Simulation summary

Q: What does r2SCAN ΔSCF give for an In atom (with a share of the trapped electrons; neighbours O at 2.02, 2.06 and 2.16 Å; nearest metal Zn at 2.70 Å; 1.62 Å from the defect) at an O vacancy (charge 0; the missing O was bonded to 1 In, 1 Ga and 1 Zn; nearest metals Ga at 1.6 Å, In at 1.6 Å, Zn at 2.0 Å, In at 3.3 Å and Zn at 3.4 Å) in amorphous In-Ga-Zn oxide (In:Ga:Zn = 2:1:2) (remark: not checked against measurements; a learned potential made the glass)?
A: The core-electron binding energy shift ΔCEBE of In 3d from the In mean in the defect-free film is 0.02 eV.

Q: What does r2SCAN on HSE06 geometries give for a pair made of a Si atom occupying a La lattice site and a Zr atom occupying a La lattice site in hexagonal La2O3 in #164 (charge +1, spin 1/2, about Cs symmetry, nucleus: La with 7 O at 2.37 to 2.65 Å, 3.6 Å from the atom with the most spin, mean of 2 alike) (remark: this charge is never the stable one)?
A: The Voronoi spin population of the atom is 0.042 electrons.

Task: estimate the HSE06 (partly with r2SCAN force constants) + T-matrix and Boltzmann transport result for a P interstitial in α-Al2O3 (defects of charge -1, no scattering by free electrons or holes, mean over crystal directions) (remark: the same calculation in r2SCAN missed its lab check on dopants that give free carriers; the defect's scattering is probably a little low).
Answer: critical defect density nc for a 10% loss of lattice thermal conductivity (LTC) at room temperature 1.3e+19 cm^-3 and critical defect density nc for a 50% loss of lattice thermal conductivity (LTC) at room temperature 2e+20 cm^-3

Q: What does HSE06-D3(BJ)//r2SCAN+rVV10 give for the etch step (*Ge)GeBr3 + HBr(g) → *GeH + GeBr4(g) (HBr breaking the last Ge-Ge back bond; once the site has reacted with 2 HBr) on Br-terminated Ge(100)-(2×1) (one Br per dimer atom) (lateral cell size: 1.28 nm²) (remark: includes the strain of a crowded layer; its k-points omit Γ, so the gap may be too wide)?
A: The calculated electronic band gap of the thin slab prior to the step, with surface states included is 1.74 eV, the highest occupied level of the slab relative to the vacuum level before reaction is -6.30 eV and the slab LUMO energy vs. vacuum before the reaction step is -4.56 eV.

Task: estimate the r2SCAN meta-GGA result for a Si dangling bond (backed by three Si) near the interface of HfSiO4 on Si(001) (0.6 Å into the Si from interface 1, the upper (001) face of Si against HfSiO4, total charge +1, reaction: Si-H + H on an anion → bare Si + H2) (remark: one path at one site in one model; the H2 is bound to the site; the reactants have a lower arrangement; the same calculation in HSE06 missed its lab check).
Answer: ETS − EIS 0.53 eV and energy difference between final and initial states, E_f − Ei 0.45 eV

Q: What does LAK on r2SCAN geometries give for a Ga atom (with a share of the trapped electrons; neighbours O at 1.93, 1.93, 2.00 and 2.27 Å; nearest metal Ga at 2.56 Å; 1.59 Å from the defect) at an O vacancy (charge 0; the missing O was bonded to 1 In, 2 Ga and 1 Zn; nearest metals Ga at 1.6 Å, Ga at 1.6 Å, In at 2.2 Å, Zn at 2.4 Å and In at 3.7 Å) in amorphous oxide with a metal composition of In:Ga:Zn = 2:1:1 (remark: such values missed their lab check; a learned potential made the glass)?
A: The gallium-71 quadrupolar coupling C_Q is 19.0 MHz and the electric-field-gradient (EFG) asymmetry η is 0.54.

Task: estimate the RPBE result for Mg diffusion along the coincidence interface of Cu(111) with N-terminated wurtzite AlN(000-1) (13:9 surface unit cells, twist angle 13.9°, in-plane strain in AlN of -2.2% and -2.2%) (remark: the same calculation in r2SCAN missed its lab check; an idealized interface; the cell's two interfaces act on each other across the thin layer).
Answer: solute segregation energy from the preferred site in bulk copper (negative for binding) -1.58 eV

Q: What does G0W0@ωB97X-D3(BJ)//ωB97X-D3(BJ) give for gaseous MoCl2(OEt) (name: dichloro(ethoxo)molybdenum) (remark: not checked against measurements)?
A: The EB of occupied level 13 (numbered from the HOMO, degenerate levels grouped) is 13.3 eV, the EB of occupied level 14 (numbered from the HOMO, degenerate levels grouped) is 14.3 eV, the EB of occupied level 15 (numbered from the HOMO, degenerate levels grouped) is 15.6 eV, the EB of occupied level 16 (numbered from the HOMO, degenerate levels grouped) is 16.5 eV, the EB of occupied level 17 (numbered from the HOMO, degenerate levels grouped) is 16.7 eV and the EB of occupied level 18 (numbered from the HOMO, degenerate levels grouped) is 17.0 eV.

Task: estimate the ωB97X-D3(BJ) result for gaseous PH2SiHCl2.
Answer: electric dipole moment 1.81 D

Q: What does HSE06 ΔSCF on r2SCAN geometries give for an In atom (neighbours O at 2.12, 2.14, 2.16, 2.17, 2.19 and 2.28 Å; nearest metal In at 3.13 Å; 2.7 Å from the defect) at interstitial H (charge +1; as a hydroxyl; nearest metals In at 2.6 Å, In at 2.7 Å, In at 2.7 Å, In at 2.8 Å and In at 2.8 Å) in amorphous In-Zn-O with In:Zn = 5:1 (remark: not checked against measurements; a learned potential made the glass; without the cell's charged background, about 0.2 eV higher per unit of positive charge)?
A: The core-electron binding energy shift ΔCEBE of In 3d from the In mean in the defect-free film is -0.37 eV.

Q: What does HSEsol give for a pair made of a Li atom occupying a Mg lattice site and a Li atom occupying a Mg lattice site in rock-salt MgO (ground-state structure at each charge state q) (remark: not checked against measurements)?
A: The acceptor ionization energy (0/−) is 0.54 eV, the pressure derivative of the (0/-1) level position above the valence-band maximum is -2 meV/GPa and the pressure coefficient of the (0/-1) transition level relative to the conduction band, as depth below the CBM is 66 meV/GPa.

Task: estimate the r2SCAN meta-GGA result for an interfacial Ge dangling bond (Si₂Ge back-bonds) at SiO2 on unstrained Si0.25Ge0.75(001) (1.4 Å into the Si0.25Ge0.75 from interface 1, total charge 0, reaction: Ge• + HCl → Ge-Cl + H) (remark: one path at one site in one model; not checked against measurements).
Answer: reaction energy ΔEr with non-interacting reactants and non-interacting products 1.53 eV

Q: What does r2SCAN meta-GGA give for vacancy-mediated migration of Y in ruthenium silicide RuSi in #221 (Si-site species + V_Si pair, chemical-potential range cut off by elemental precipitation or spontaneous vacancies, stability against other compounds not imposed) (remark: this method missed its lab check; diffusion in real samples may be far faster)?
A: The Q with thermal equilibrium vacancies (Ru-rich limit) is 2.66 eV and the Q with thermal equilibrium vacancies (Si-rich limit) is 2.93 eV.

Q: What does PW6B95-D3(BJ)//ωB97X-D3(BJ) give for the homogeneous gas reaction in which Ta(C2H5)(CH3)3Cl and Zn(C2H5)2 swap ligands to yield Ta(C2H5)2(CH3)3 and Zn(C2H5)Cl (remark: not checked against measurements)?
A: The enthalpy of reaction at 298 K is 18.4 kJ mol⁻¹.

Q: What does RPBE on rescaled r2SCAN geometries give for the Pt_Ni + H_i defect complex in nickel silicide NiSi in #62 (MnP prototype, 96-site supercell, pair distance 2.18 Å, 1 common host neighbour, H coordinated by 2 Ni and 2 Si) (remark: not checked against measurements)?
A: The E_bind (> 0 attractive, < 0 repulsive) is -0.201 eV.

Q: What does r2SCAN+rVV10 give for a ferroelectric Pca2_1 Hf0.5Zr0.5O2(001) film sandwiched between Ta-terminated TaN(111) electrodes under short-circuit conditions (8 cation planes thick, ordered alloy, rock-salt TaN strained to fit the film, abrupt single-domain model, polarization counted from cubic fluorite, with 1 O removed for each outermost cation at its top interface, polarized toward the top interface, planes counted from the interface that the polarization points away from) (remark: not checked against measurements; an electrode reconstructed)?
A: The local density of states at the Fermi energy in cation plane 1 is 0.31 per eV per cation, the local density of states at the Fermi energy in cation plane 2 is 0.016 per eV per cation, the local density of states at the Fermi energy in cation plane 3 is 0.0018 per eV per cation, the local density of states at the Fermi energy in cation plane 4 is 0.00026 per eV per cation, the local density of states at the Fermi energy in cation plane 5 is 0.00054 per eV per cation and the local density of states at the Fermi energy in cation plane 6 is 0.0066 per eV per cation.

Q: What does DFT (PBEsol) give for a single Ni adatom on Ta(110) under 1.5% of biaxial tension (remark: not checked against measurements)?
A: The hopping barrier along the easiest diffusion direction is 0.531 eV.

Task: estimate the LAK on r2SCAN geometries result for a Zn atom (bonded to 5 O at 1.99 to 2.21 Å) in amorphous In-Ga-Zn oxide (In:Ga:Zn = 3:2:1) (defect-free, quenched sample 8) (remark: such values missed their lab check; a learned potential made the glass).
Answer: ⁶⁷Zn NMR quadrupolar coupling parameter C_Q 11.1 MHz

Task: estimate the LAK on r2SCAN geometries result for an In atom (bonded to 6 O; 3.04 Å from the defect) at an O vacancy with one H 2.7 Å away (charge -1; as H on metal; the missing O was bonded to 1 In and 2 Ga; the metals nearest to the vacant site are Ga at 0.8 Å, In at 2.3 Å, Ga at 2.8 Å, Ga at 3.2 Å and Ga at 3.5 Å) in amorphous In-Ga-O with In:Ga = 1:2 (remark: such values missed their lab check, which had only other elements; a learned potential made the glass; metals trap two of the electrons, and in HSE06 such forms are almost never as stable as charge +1; the sign means little, as η is near 1).
Answer: nuclear quadrupole interaction constant C_Q(¹¹⁵In) -286 MHz

Q: What does PBEsol ΔSCF on r2SCAN+rVV10 geometries give for an O atom (in C9H9O3Ru; bonded to C; O-C 1.14 Å) of the adsorbed product of the step Ru(dmbd)(CO)3 → C9H9O3Ru* + H* (Ru(dmbd)(CO)3 dissociates at a C-H bond of one of the diene's methyls; dmbd = 2,3-dimethylbutadiene) on Pt(111), with a quarter layer of O in fcc hollows (2×2) (coverage 0.94 per nm²) (remark: its lab check passed, but had no case like this; the program warned about the relaxation's electronic state; the product may have lower forms)?
A: The binding energy of the O 1s photoemission line (zero at the Fermi level, calibrated using one measured line) is 532.65 eV.

Q: What does HSE06 hybrid DFT give for Si on Hf's site next to Si on Hf's site in HfZrO4 in Pc (polar orthorhombic phase, Hf and Zr in alternate (001) planes, charge +1, spin 1/2, about C1 symmetry, nucleus: Zr with 7 O at 2.04 to 2.33 Å, 2.33 Å from the atom with the most spin) (remark: a lower, rearranged state exists)?
A: The ⁹¹Zr nuclear quadrupole coupling constant (NQCC) is -36.6 MHz, the EFG asymmetry (Vxx − Vyy)/Vzz is 0.25, the Voronoi spin population of the atom is -0.007 electrons, the Ns↑ − Ns↓ in the atom's PAW sphere is -0.002 electrons and the atomic d spin population ρd (PAW sphere) is -0.005 electrons.

Task: estimate the ωB97X-D3(BJ) result for the gas-phase protolysis Ru(dmpd)2 + CH3OH → Ru(CH3O)(dmpd) + Hdmpd (Hdmpd: 2,4-dimethyl-1,3-pentadiene, dmpd: 2,4-dimethylpentadienyl).
Answer: Ru-O distance (new bond, first product) 1.87 Å, Mayer bond order of the new Ru-O bond in the first product 0.77, charge on Ru in the first product from Hirshfeld population analysis 0.42 e, new H–C bond length in the second product 1.10 Å and MBO(H–C) for the new bond in the second product 0.96

Q: What does r2SCAN+rVV10 give for a monolayer of HfSe2 atop a polar In2S3 monolayer isostructural with α-In2Se3 (1×1 on 1×1 cells, the polar layer strained to fit) (remark: not checked against measurements)?
A: The absolute electrostatic potential step across an isolated α-In2Se3-type In2S3 layer on this lattice is 1.683 V.

Task: estimate the RPBE//rev-vdW-DF2 result for CH3CH2OH* dissociation to CH3CHOH* + H* on PF3/Rh(111) with 3.0 PF3 species/nm² (periodic surface cell of 1.01 square nanometres) (remark: the reactant is unbound in this method, so this means little).
Answer: activation barrier relative to the adsorbed reactant 0.75 eV

Q: What does RPBE give for diffusion of the interstitial Al along the Σ5 (210)[001] symmetric tilt grain boundary in rock-salt TiN (remark: not checked against measurements)?
A: The segregation energy relative to the same defect in bulk TiN (negative = favourable) is -6.69 eV.

Q: What does HSE06 on r2SCAN+rVV10 geometries give for polar orthorhombic (Pca21) HfO2 with Ce on 6.25% of the cation sites (clamped to the polar phase's (001) plane at +1% biaxial strain, in its own lowest orientation, one quasi-random Hf30Ce2O64 cell) (remark: not checked against measurements)?
A: The highest occupied level relative to that of the polar Pca2_1 film, aligned at the anions is -0.01 eV and the CBM relative to the polar Pca21 film's CBM, anion-aligned is 0.04 eV.

Q: What does DFT-LDA give for perovskite-type BaTiO3 with 1 W on the Ti sublattice and 1 vacancy on the Ba sublattice per 8 formula units (lowest-energy configuration found, zero stress, SG R3m, pseudocubic a ≤ b ≤ c, single-domain, 0 K, strain held fixed) (remark: the same calculation in r2SCAN+rVV10 missed its lab check; the field probably drives it into or near another form; the cell is polar, so this may be a frozen ferroelectric's response)?
A: The large-signal permittivity along c over ±1 MV/cm is 117, the ΔPc at 1 MV/cm (E ∥ c, stiffer sense) is 6.18 μC cm⁻², the stored energy density at 1 MV/cm along c (stiffer field polarity) is 2.82 J/cm³, the field-induced polarisation along c at 1 MV/cm, softer sense is 14.42 μC cm⁻² and the stored energy density at 1 MV/cm along c (softer field polarity) is 7.10 J/cm³.

Task: estimate the collision-limit rate theory on PW6B95-D3(BJ)//ωB97X-D3(BJ) result for the gas-phase protolysis Rh(hfac)(CO)2 + HN(CH3)2 → Rh(N(CH3)2)(CO)2 + Hhfac (Hhfac: hexafluoroacetylacetone (enol), hfac: hexafluoroacetylacetonate) (remark: the same calculation in ωB97M-V missed its lab check on rates; no saddle was found, and the real rate may be far lower).
Answer: log10 of an upper limit on the rate constant (cm³ molecule⁻¹ s⁻¹) at 100 °C in the high-pressure limit -29.0, log10 of an upper limit on the rate constant (cm³ molecule⁻¹ s⁻¹) at 200 °C in the high-pressure limit -24.5, log10 of an upper limit on the rate constant (cm³ molecule⁻¹ s⁻¹) at 300 °C in the high-pressure limit -21.6 and log10 of an upper limit on the rate constant (cm³ molecule⁻¹ s⁻¹) at 400 °C in the high-pressure limit -19.5

Task: estimate the r2SCAN+rVV10 result for the reaction O-Zr(NMe2)3* + H2O → O-Zr(NMe2)2(OH)* + HNMe2 (co-reactant's ligand exchange; following O-H* + Zr(NMe2)4 → O-Zr(NMe2)3* + HNMe2; the grafted Zr is bonded to two O of the surface) on hydroxylated m-HfO2(-111) with 2.3 terminal and 2.3 bridging OH groups per nm² (1.31 nm² simulation cell).
Answer: new Zr-O bond length in the product 1.96 Å

Task: estimate the rev-vdW-DF2 result for NH3(ads) on Mo(110) with an initial EtCp coverage of 2.3 per nm² (periodic surface cell of 1.75 square nanometres) (remark: this method missed its lab check on clean surfaces).
Answer: adsorption energy E_ads (negative = bound) -0.52 eV

Task: estimate the optB88-vdW//rev-vdW-DF2 result for CHCHC(C)CHCH* dissociation into CHCHCCHCH* and C* on Si-terminated HfSi(210), cell axes b < c < a (remark: not checked against measurements; the surface itself rearranges).
Answer: energy change of the surface reaction, each species adsorbed on its own 0.07 eV

Q: What does LAK on r2SCAN geometries give for an O atom (bonded to 4 Zn; 3.21 Å from the defect) at interstitial H (charge -1; as a hydroxyl; nearest metals Zn at 2.5 Å, Zn at 2.6 Å, Zn at 3.0 Å, Ga at 3.0 Å and Zn at 3.2 Å) in amorphous Ga-Zn oxide (Ga:Zn = 1:1) (remark: such values missed their lab check; a learned potential made the glass; metals trap two of the electrons)?
A: The ¹⁷O quadrupolar coupling constant C_Q is -1.81 MHz.